Computed values

Zr_1 on Mo(211)
functional: r2SCAN+rVV10
remark: the slab's magnetism may be an artefact
minimum adatom–Mo distance at the TS of the lowest-barrier hop: 2.57 Å
transition-state height above the clean surface's topmost atom, for the lowest-barrier hop: 1.30 Å
net atomic charge from Bader analysis at the saddle of the easiest hop: 0.85 e
size of the adatom's Hirshfeld spin moment at the activated state of the easiest hop: 0.05 Bohr magnetons